| Formula | Space group | Case | Method | Result |
|---|---|---|---|---|
| rubidium thallium barium bromide RbTlBa2Br6 | R3, no. 146 | on the lattice of KTlBa2Br6 | r2SCAN | mean nearest-neighbor separation 3.208 Å; average of the 6 shortest interatomic distances from the Rb site 3.421 Å |
| TaNbSi3As | Cm, no. 8 | on the lattice of TaNbAsP3 | r2SCAN | mean nearest-neighbor separation 2.512 Å; first-shell ⟨d⟩ at the Si site 2.667 Å |
| CuNiIn3 intermetallic | P3m1, no. 156 | on the lattice of PdNiIn3 | r2SCAN | mean nearest-neighbor separation 2.688 Å; average of the 11 shortest interatomic distances from the Cu site 2.832 Å |
| rubidium beryllium fluoride RbBe2F5 | C2, no. 5 | +3% shear strain between [010] and [100] | r2SCAN | mean nearest-neighbor separation 1.681 Å; d_min(F–first shell) 1.488 Å; distance from fluorine to the furthest atom in its first coordination sphere 1.579 Å |
| GeSi2C3 | P3m1, no. 156 | on the lattice of TiSi2C3 | r2SCAN | mean nearest-neighbor separation 1.929 Å; average of the 4 shortest interatomic distances from the Ge site 1.969 Å |
| InAl2P2Sb | P3m1, no. 156 | +3.6% biaxial strain in the (0001) plane, other dimensions held | r2SCAN | mean nearest-neighbor separation 2.523 Å; d_min(In–first shell) 2.580 Å; distance from indium to the furthest atom in its first coordination sphere 2.740 Å |
| Ge | P43212 | +2.25% shear strain between [110] and [001] | HSE06 | mean nearest-neighbor separation 2.482 Å; d_min(Ge–first shell) 2.477 Å; distance from germanium to the furthest atom in its first coordination sphere 2.522 Å |
| molybdenum vanadium telluride MoVTe4 | P-6m2, no. 187 | -4.5% uniaxial strain along [1-100], other dimensions held | r2SCAN+rVV10 | mean nearest-neighbor separation 2.676 Å; d_min(Te–first shell) 2.660 Å; distance from tellurium to the furthest atom in its first coordination sphere 2.720 Å |
| Nb2AsP | Pc, no. 7 | +1.8% shear strain between [100] and [010] | r2SCAN | mean nearest-neighbor separation 2.566 Å; d_min(Nb–first shell) 2.554 Å; distance from niobium to the furthest atom in its first coordination sphere 2.611 Å |
| RbK2TlBr4 | P2/m | +3.6% biaxial strain in the (001) plane, other dimensions held | r2SCAN | mean nearest-neighbor separation 3.406 Å; d_min(Rb–first shell) 3.487 Å; distance from rubidium to the furthest atom in its first coordination sphere 3.488 Å |
| lead(II) titanate (PbTiO3) | R3m, no. 160 | on the lattice of PbHfO3 | PBEsol | mean nearest-neighbor separation 1.975 Å; average of the 6 shortest interatomic distances from the Ti site 2.075 Å |
| Sn3Se2Te4 | P-3m1, no. 164 | on the lattice of Zr3Se2Te4 | rVV10 | mean nearest-neighbor separation 2.932 Å; average of the 6 shortest interatomic distances from the Sn site 2.936 Å |
| potassium strontium magnesium phosphide K2SrMgP2 | P-4m2, no. 115 | on the lattice of K2CaMgP2 | HSE06 | mean nearest-neighbor separation 2.950 Å; average of the 4 shortest interatomic distances from the Sr site 2.821 Å |
| cadmium tin diphosphide (CdSnP2) | I-42d, no. 122 | on the lattice of CdGeP2 | r2SCAN | mean nearest-neighbor separation 2.437 Å; average of the 4 shortest interatomic distances from the Sn site 2.428 Å |
| Ca2Ge4AsP3 | Pm, no. 6 | +2.25% shear strain between [010] and [001] | r2SCAN+rVV10 | mean nearest-neighbor separation 2.570 Å; d_min(Ca–first shell) 2.853 Å; distance from calcium to the furthest atom in its first coordination sphere 2.979 Å |
| lanthanum aluminum antimonide LaAl2Sb | P4/mmm, no. 123 | on the lattice of LaSn2Sb | r2SCAN | mean nearest-neighbor separation 3.309 Å; average of the 12 shortest interatomic distances from the Al site 3.414 Å |
| InGaP2 | P3m1 | -2.25% uniaxial strain along [1-100], other dimensions held | r2SCAN | mean nearest-neighbor separation 2.394 Å; d_min(Ga–first shell) 2.351 Å; distance from gallium to the furthest atom in its first coordination sphere 2.409 Å |
| ZrAuCuIn | F-43m | on the lattice of ZrIrCuIn | r2SCAN | mean nearest-neighbor separation 2.802 Å; average of the 8 shortest interatomic distances from the Au site 2.802 Å |
| magnesium diazide (MgN6) | Fddd, no. 70 | - | r2SCAN | mean nearest-neighbor separation 1.287 Å; average of the 8 shortest interatomic distances from the Mg site 2.532 Å |
| Ti3V3C4Si2 | P3m1, no. 156 | on the lattice of Ti3Ta3C4Si2 | r2SCAN | mean nearest-neighbor separation 2.223 Å; first-shell ⟨d⟩ at the V site 2.155 Å |
| HgZn2CdSSe3 | Cm, no. 8 | +1.5% biaxial strain in the (001) plane, other dimensions held | HSE06 | mean nearest-neighbor separation 2.498 Å; d_min(Zn–first shell) 2.437 Å; distance from zinc to the furthest atom in its first coordination sphere 2.510 Å |
| ZrTi2CdIn2 intermetallic | I4/mmm, no. 139 | on the lattice of ZrTi2ZnIn2 | r2SCAN | mean nearest-neighbor separation 2.955 Å; average of the 12 shortest interatomic distances from the Cd site 2.991 Å |
| tantalum hafnium vanadium carbide TaHf4VC3 | P3m1, no. 156 | on the lattice of TaNb4VC3 | PBEsol | mean nearest-neighbor separation 2.151 Å; average of the 3 shortest interatomic distances from the Hf site 2.206 Å |
| titanium nickel silicide TiNi2Si | P63/mmc, no. 194 | on the lattice of ScNi2Si | r2SCAN | mean nearest-neighbor separation 2.429 Å; average of the 8 shortest interatomic distances from the Ti site 2.666 Å |
| Ti6Nb3NiPd2 intermetallic | Cmmm, no. 65 | +1.12% shear strain between [100] and [001] | r2SCAN | mean nearest-neighbor separation 2.714 Å; d_min(Ni–first shell) 2.696 Å; distance from nickel to the furthest atom in its first coordination sphere 2.739 Å |
| Cs2HfCl4Br2 | C2/m, no. 12 | +3% biaxial strain in the (100) plane, other dimensions held | r2SCAN | mean nearest-neighbor separation 2.786 Å; d_min(Br–first shell) 2.631 Å; distance from bromine to the furthest atom in its first coordination sphere 2.631 Å |
| SrAlGa4 intermetallic | P6/mmm, no. 191 | on the lattice of SrMgGa4 | r2SCAN | mean nearest-neighbor separation 2.751 Å; average of the 12 shortest interatomic distances from the Al site 2.924 Å |
| Zr2SSeTe2 | P3m1, no. 156 | -3% biaxial strain in the (0001) plane, other dimensions held | r2SCAN+rVV10 | mean nearest-neighbor separation 2.696 Å; d_min(Te–first shell) 2.887 Å; distance from tellurium to the furthest atom in its first coordination sphere 2.898 Å |
| KTlS | P3m1 | on the lattice of RbTlS | r2SCAN | mean nearest-neighbor separation 2.965 Å; average of the 3 shortest interatomic distances from the K site 3.090 Å |
| TiNH | F-43m, no. 216 | +1.5% shear strain between [001] and [110] | HSE06 | mean nearest-neighbor separation 1.958 Å; d_min(Ti–first shell) 1.956 Å; distance from titanium to the furthest atom in its first coordination sphere 2.096 Å |
| Bi2Sb2SSeTe4 | Cm, no. 8 | +2% uniaxial strain along [001], other dimensions held | r2SCAN+D3(BJ) | mean nearest-neighbor separation 2.914 Å; d_min(S–first shell) 2.582 Å; distance from sulfur to the furthest atom in its first coordination sphere 2.833 Å |
| SrAgPO4 | I-4, no. 82 | on the lattice of CaAgPO4 | r2SCAN | mean nearest-neighbor separation 1.758 Å; average of the 4 shortest interatomic distances from the Sr site 2.360 Å |